- Pd2AuZn6 [P-62m], neutral Pd vacancy, 27-atom cell, from the pure elements: BLYP (remark: doubtful: it includes the strain energy of another functional's geometry) formation energy 0.68 eV
- VRh3 [Pm-3m], Sn substituting for V, 1 in 8: WC (remark: doubtful: it includes the strain energy of another functional's geometry) substitution energy 0.45 eV
- orthorhombic Hg₂ZnS₃ [Cmc2₁, No. 36], (100) slab, film thickness 6.0 Å: GGA-PBEsol ionization potential 5.82 eV
- hexagonal ordered Hf₀.₅Ti₀.₅Pd₂Al [P-6m2, No. 187], (11-20) slab, film thickness 10.6 Å: r²SCAN+D3(BJ) calculated band gap 0.00 eV
- trigonal CoPdSb₂ [P-3m1, No. 164]: GAM volume 19.0 Å³/atom
- triclinic ordered RbPt₂Se₁.₅S₁.₅ [P1, No. 1]: r²SCAN energy of mixing from RbPt2Se3 and RbPt2S3 in the R-3m structure 3.357 meV/atom
- tetragonal ordered PbS₀.₂Se₀.₆Te₀.₂ [I4mm, No. 107], (100) slab, film thickness 8.7 Å: rMS-RPBEl electron affinity 3.36 eV
- cubic YbAl₂ [Fd-3m, No. 227], Si at the Al position, site fraction 1/16: r²SCAN substitution energy -0.03 eV
- Zr3AlS [Cmcm], neutral Al-on-Zr antisite (15-fold site), 30-atom cell, from the pure elements: AM05 (remark: doubtful: it includes the strain energy of another functional's geometry) formation energy 1.83 eV
- orthorhombic LaSc₂Ga₄ [Immm, No. 71], (100) slab, film thickness 10.2 Å: GGA-PBEsol surface energy 1.42 J/m2
- LiLa2RuO6 [C2/m], Re substituting for Ru, 1 in 4: r²SCAN (remark: not the ground state) lattice constant a 9.608 Å, lattice constant b 5.516 Å, lattice constant c 5.627 Å, mean distance from the doped site to its 6 nearest neighbours 1.909 Å, change in volume per atom 0.144 %
- α-Sn [Fd-3m], Se substituting for Sn, 1 in 32: MACE-MPA-0 (machine-learned potential) substitution energy 0.34 eV
- FeF2 [C2/m], (110) surface, 3.7 Å film: HSE (remark: not the ground state) largest spin moment on one atom 3.579 μB
- triclinic Ti₅Co₂ [P-1, No. 2], Sc at the Ti position (12-fold site), site fraction 1/20: MS-B86bl (remark: doubtful: it includes the strain energy of another functional's geometry) substitution energy 0.91 eV
- orthorhombic RuN₂ [Pnnm, No. 58], (100) slab, film thickness 10.2 Å: GGA-PBEsol density of states within about 0.2 eV of the Fermi level 0.505 states/eV per atom
- Zr2SSe3, Cl substituting for Se (site 3 of 3) in a sheet, 1 in 18: r²SCAN lattice constant a 3.766 Å, lattice constant b 6.524 Å, height between the outermost atoms 3.227 Å, mean distance from the doped site to its 3 nearest neighbours 2.737 Å, change in area per atom -0.713 %
- triclinic MgBi₂F₁₂ [P-1, No. 2], nanosheet, 2L: HSE06+D3 ionization potential 12.27 eV
- monoclinic AsSe₂ [C2/m, No. 12], nanosheet, 2L: optB88-vdW (remark: doubtful) electron affinity 4.28 eV
- hexagonal NbWIr₆ [P-6m2, No. 187], Ti at the W position, site fraction 1/6: r²SCAN lattice constant a 5.528 Å, lattice constant c 4.418 Å, mean distance from the doped site to its 12 nearest neighbours 2.757 Å, change in volume per atom -0.063 %
- orthorhombic Pd₆CoAl₂ [Fmmm, No. 69]: r²SCAN volume 14.2 Å³/atom
- monoclinic MgSc₂TaN₄ [P2/m, No. 10], neutral N monovacancy (next to 2 Mg, 3 Sc and 1 Ta), 32-atom simulation cell, with respect to the elemental phases: HSE (remark: doubtful: it includes the strain energy of another functional's geometry) formation energy 3.84 eV
- monoclinic GaB₂P₃ [Cm, No. 8], neutral P monovacancy (site 1 of 6), supercell of 24 atoms: PBEsol+SOC net spin moment of the cell 0.957 μB, largest spin moment on one atom 0.252 μB, largest orbital moment on one atom, in size 0.000 μB
- tetragonal Sc₃Pd₁₂Al [P4/mmm, No. 123], Au at the Pd position (site 2 of 5), site fraction 1/24: GGA-PBEsol density of states within about 0.4 eV of the Fermi level 0.653 states/eV per atom
- tetragonal Zr₂NbSi₂ [P4/mbm, No. 127], (100) slab, film thickness 10.3 Å: HSE (remark: doubtful: it includes the strain energy of another functional's geometry) surface energy 2.75 J/m2